Simulation summary

* BaPd2As2 (space group I4/mmm, tetragonal), (0 0 1) surface: r2SCAN surface energy per unit area 0.90 J m⁻²
* Mn15GeO4F24 (space group Cm, monoclinic): r²SCAN+U magnetization M 0.00 μ_B/atom
* TaW3 (space group Fm-3m): r²SCAN+rVV10 bulk modulus B 298 GPa
* YTiSi (space group P4/nmm, tetragonal), (0 0 1) surface: r²SCAN+rVV10 E_vac − E_F 3.00 eV